Computed values

compound, space group, system, method, remark, result
rhombohedral strontium thorium bromide (SrThBr6), "R-3, rhombohedral", -, PBEsol, -, Hill shear modulus 5.82 GPa; aggregate Young's modulus Y (VRH) 14.78 GPa; single-crystal elastic constant C11 17.19 GPa; single-crystal elastic constant C12 5.22 GPa; single-crystal elastic constant C13 8.36 GPa
8H-ZnS, -, +0.8% equibiaxial strain in (11-20), PBEsol, -, E_strain 1.065 meV per atom; half-trace of the in-plane stress tensor (compression negative) 1.111 GPa
rhombohedral scandium tin nitride (Sc2SnN), "R-3m, rhombohedral", -, PBEsol, -, ν_VRH 0.236; longitudinal sound speed in the polycrystalline material 6.197 km s⁻¹; transverse acoustic velocity vT in polycrystalline form 3.641 km s⁻¹; elastic Debye temperature θD 471.2 K
orthorhombic intermetallic Cu3Rh, "Immm, orthorhombic", -, HSE06, -, calculated E_gap 0.0 eV
Be3Hg5S6Se2, P3m1, -, HISS, -, mean atomic volume 22 Å^3/atom
D03 Mg3Y, -, -, r2SCAN, -, ΔHf -0.1 eV atom⁻¹
monoclinic Sc6Sn2SiTe3, "C2/m, monoclinic", at 1 GPa, PET-OMAD-S (machine-learned potential), -, mean atomic volume 23 Å^3/atom
tetragonal silver copper iodide (AgCu2I4), "P-42m, tetragonal", -1.2% equibiaxial strain in (001), PBEsol, -, lowest zone-center optical phonon frequency (negative if imaginary) 43.30 cm⁻¹
La5NaS8, I-4, -, r2SCAN, doubtful, hole effective mass (harmonic mean over directions) 0.696 m_0
orthorhombic intermetallic ZrIrCu, "Cmcm, orthorhombic", at 15 GPa, PBEsol, -, mean atomic volume 15 Å^3/atom
trigonal Ga3NPSb, "P3m1, trigonal", at 4 GPa, PBEsol, -, DOS within ~0.2 eV of EF 0.205 states/eV per atom
In3AlSb3As, Pmm2, -, MACE-MPA-0 (machine-learned potential), -, ΔHf -0.2 eV atom⁻¹
WZrGe2, P-6m2, on the lattice of WTiGe2, optB88-vdW, -, calculated E_gap 0.0 eV
orthorhombic strontium silver oxide (SrAgO2), "Cmmm, orthorhombic", -, HSE06, -, DOS within ~0.2 eV of EF 0.069 states/eV per atom
monoclinic CuAgCdSiS2Te2, "C2, monoclinic", -, LDA, doubtful: the gap is so narrow that the bands may be crossed or inverted, calculated E_gap 0.1 eV
tetragonal CuIn2AsTe2, "I-4m2, tetragonal", -, PET-OMAD-S (machine-learned potential), without LO-TO splitting, highest phonon wavenumber at q = 0 (without LO–TO splitting) 206 cm⁻¹